Ba$_{4}$GeP (P4/mmm) (+1.8% shear strain between [110] and [001]) was studied in OFR2, where its electronic DOS in a window of about ±0.2 eV centered on the Fermi energy equals 0.671 states/eV per atom, its E$_{strain}$ equals -0.281 meV atom⁻¹ and its shear stress τ equals 0.118 GPa.
Within HSE06, Co$_{4}$ZrTaSi$_{4}$ (Cmmm) (-1.6% biaxial strain in the (001) plane) is found to have an electronic DOS in a window of about ±0.2 eV centered on the Fermi energy of 0.283 states/eV per atom, an E$_{strain}$ of 10.42 meV atom⁻¹ and a ⟨σ$_{∥}$⟩ (tension positive) of -8.466 GPa.
Within MS-PBEl, TaNb5Fe2 (I4/mmm) is found to have an electronic DOS in a window of about ±0.2 eV centered on the Fermi energy of 0.842 states/eV per atom, a spin polarization ratio near the Fermi energy of 19.27 % and a maximum site-projected spin moment of 1.561 Bohr magnetons.
CaTaO3 (R3c) was studied in MS-PBEl, where its electronic DOS in a window of about ±0.2 eV centered on the Fermi energy equals 0.296 states/eV per atom.
HfTiZnCu (P4mm) was studied in LDA, where its electronic DOS in a window of about ±0.2 eV centered on the Fermi energy equals 0.419 states/eV per atom and its average Fermi velocity equals 4.461 10⁵ m/s.
Within optB86b-vdW, Fe$_{3}$PdB$_{2}$ (Fmm2) is found to have an electronic DOS in a window of about ±0.2 eV centered on the Fermi energy of 0.597 states/eV per atom, a spin polarization ratio near the Fermi energy of -21.22 % and a maximum site-projected spin moment of 2.273 Bohr magnetons.
Within LDA, CaMgIn (P4/nmm) is found to have an electronic DOS in a window of about ±0.2 eV centered on the Fermi energy of 0.467 states/eV per atom.
Within rVV10+SOC, NbSn$_{2}$S$_{2}$Se$_{4}$ (P3m1) is found to have an electronic DOS in a window of about ±0.2 eV centered on the Fermi energy of 0.360 states/eV per atom.
Pt$_{3}$Ni$_{2}$Au (P4/mmm) (at 7.5 GPa) was studied in r2SCAN, where its electronic DOS in a window of about ±0.2 eV centered on the Fermi energy equals 0.818 states/eV per atom, its spin polarization ratio near the Fermi energy equals -58.08 % and its maximum site-projected spin moment equals 0.992 Bohr magnetons.
ordered LaTe$_{0.5}$S$_{0.5}$ (R3m) was studied in HSE06 (remark: doubtful: the average over energy may be far from the value at the Fermi level itself, and can even change the other way), where its electronic DOS in a window of about ±0.2 eV centered on the Fermi energy equals 0.100 states/eV per atom.
HfZr$_{2}$NbN$_{4}$ (P3m1) was studied in HSE06, where its electronic DOS in a window of about ±0.2 eV centered on the Fermi energy equals 0.313 states/eV per atom.
Mo$_{2}$IrRh (P4/mmm) was studied in MS2, where its electronic DOS in a window of about ±0.2 eV centered on the Fermi energy equals 0.510 states/eV per atom and its average Fermi velocity equals 7.047 10⁵ m/s.
NbPd$_{2}$Al (P4/mmm) (at 6 GPa) was studied in HISS, where its electronic DOS in a window of about ±0.2 eV centered on the Fermi energy equals 0.430 states/eV per atom and its average Fermi velocity equals 6.142 10⁵ m/s.
Within r2SCAN, Ti$_{3}$AsN (P6$_{3}$/mmc) is found to have an electronic DOS in a window of about ±0.2 eV centered on the Fermi energy of 1.059 states/eV per atom.
ScHfIr$_{2}$ (Cmmm) was studied in r2SCAN, where its electronic DOS in a window of about ±0.2 eV centered on the Fermi energy equals 0.409 states/eV per atom, its average Fermi velocity equals 5.974 10⁵ m/s, its directionally averaged bare plasma frequency equals 5.329 eV and its mean ρ$_{0}$ × λ over crystal directions equals 12.62 10⁻¹⁶ Ω m².
Within HSE12s, SiW (P4/nmm) is found to have an electronic DOS in a window of about ±0.2 eV centered on the Fermi energy of 0.197 states/eV per atom and an average Fermi velocity of 5.658 10⁵ m/s.